Simulation summary

According to DFT-PBE, copper(I) gallium oxide (CuGaO2) (space group #156) has a density of electronic states g(E) within roughly 0.2 eV on either side of the Fermi level of 0.413 states/eV per atom, a mean Fermi velocity ⟨vF⟩ of 1.434 10⁵ m/s, a DOS spin polarization near EF of -26.55 % and a max. atomic spin moment ms of 0.143 μB.
According to PBE+D3(BJ), SnGe3 (space group #156) (remark: doubtful) has a density of electronic states g(E) within roughly 0.2 eV on either side of the Fermi level of 0.082 states/eV per atom.
According to LDA (VWN), HgNiO2 (space group R-3m) has a density of electronic states g(E) within roughly 0.2 eV on either side of the Fermi level of 0.495 states/eV per atom and a mean Fermi velocity ⟨vF⟩ of 3.065 10⁵ m/s.
At the DFT (LDA) level, antiperovskite La3PbC shows a density of electronic states g(E) within roughly 0.2 eV on either side of the Fermi level of 0.547 states/eV per atom, a VRH shear modulus G of 42.62 GPa, an aggregate Young's modulus Y (VRH) of 105.9 GPa, a C11 of 139.2 GPa, a C12 of 33.22 GPa and a C44 of 36.84 GPa.
According to PBE+SOC, a sheet of MoReS2Se2 has a density of electronic states g(E) within roughly 0.2 eV on either side of the Fermi level of 0.475 states/eV per atom.
At the r²SCAN+rVV10 level, HgPBr (space group #8) ((001) in-plane biaxial strain of +1.5%) shows a density of electronic states g(E) within roughly 0.2 eV on either side of the Fermi level of 0.067 states/eV per atom.
At the optB88-vdW level, MoTeSe (space group P3m1) (remark: doubtful) shows a density of electronic states g(E) within roughly 0.2 eV on either side of the Fermi level of 0.390 states/eV per atom.
At the DFT-PBEsol level, CoNi2Si6 (space group Immm) (-1% uniaxial strain along [100]) shows a density of electronic states g(E) within roughly 0.2 eV on either side of the Fermi level of 0.143 states/eV per atom.